First-principles data

Task: estimate the PET-MAD-S 1.6 (machine-learned potential) result for V2AlC [R3m].
Answer: incompressibility 160 GPa
In the lab, V2AlC (P63/mmc) shows a bulk modulus of 152 GPa (sound velocities).

Q: What does r2SCAN+D3(BJ)-ATM give for chlorine incorporated on the sulfur sublattice (site 7 of 7) in Pt2S7SeSn2 [Pm] (1-in-14 replacement)?
A: The net spin magnetisation per cell is 1 μ_B and the highest spin moment of any atom is 0.406 μ_B.

Task: estimate the HSE12 result for a neutral interstitial nitrogen atom in CGaMnV [P-3m1] (calculated in a cell of 32 atoms).
Answer: density of states N(E) averaged over approximately E_F ± 0.4 eV 0.269 states/eV per atom, spin polarisation near the Fermi level 10.59 % and highest spin moment of any atom 3.164 μ_B

Q: What does DFT-HSE06 give for BCuHg2SSe3 [P1]?
A: The calculated band gap is 0.82 eV.

Task: estimate the HISS result for a (100) slab of CaCo2Si2 (thickness ≈ 10 Å).
Answer: calculated band gap 0.00 eV

Task: estimate the DFT-PBEsol result for Al4Au2Ca2PdPt [Amm2].
Answer: mass density 7.612 g/cm3, average distance from each atom to its closest neighbor 2.643 Å, cell length a 5.818 Å, unit-cell edge length b 5.826 Å, unit-cell parameter c 11.37 Å and average bond length from Pt to its 5 closest atoms 2.528 Å

Q: What does DFT-HSE06 give for palladium incorporated on the cobalt sublattice in CoIrMn6 [P-6m2] (1-in-6 replacement)?
A: The energy of substitution is -1.21 eV.

Q: What does N12 give for a neutral Sn vacancy (site 2 of 2) in Pd9GaSn2 [I4mm] (24-atom cell)?
A: The density of states N(E) averaged over approximately E_F ± 0.4 eV is 0.711 states/eV per atom.

Q: What does DFT-r2SCAN give for sulfur incorporated on the tellurium sublattice (4-fold site) in Nb3Sb2Te5 [I-43m] (1-in-20 replacement)?
A: The energy of substitution is -0.16 eV.

Task: estimate the rVV10 result for a 2D sheet of AlGaS3 [Cmc2_1] (1 monolayer).
Answer: ionisation energy 6.89 eV

Q: What does DFT-PBEsol give for Na2In2AsP [P-1]?
A: The hole eff. mass (directional harmonic avg.) is 0.441 m_e, the G_VRH is 14.38 GPa, the Young's modulus (Voigt–Reuss–Hill average) is 37.54 GPa, the highest zone-center phonon frequency of the computed cell is 272.6 1/cm, the enthalpy of mixing ΔH_mix from the C2/m end members NaInP and NaInAs is 0.813 meV atom⁻¹ and the Poisson's ratio (Voigt–Reuss–Hill average) is 0.306.

Q: What does DFT-r2SCAN give for the (010) Pt5Rh6Ta surface [Cmmm] (11.6-Å-thick slab)?
A: The average distance from each atom to its closest neighbor is 2.668 Å, the height difference between the highest and lowest nuclei in the film is 9.600 Å and the shortest interatomic distance is 2.628 Å.